Calculations on LaSi2 (I41/amd) (0.2 at.% excess La) with r2SCAN + dilute-defect thermodynamics (remark: this method missed its lab check on diffusion in compounds; a lower path may exist) yield an E_a,eff for V_La-mediated diffusion along [001] at 300 °C (formation + migration) of 5.59 eV, a Q_eff for c-axis diffusion via divacancies at 300 °C, E_f + E_m of 4.11 eV, an effective activation energy of La interstitial diffusion along the c axis at 300 °C (formation + migration) of 6.90 eV and an effective activation energy of Si interstitial diffusion along the c axis at 300 °C (formation + migration) of 4.05 eV.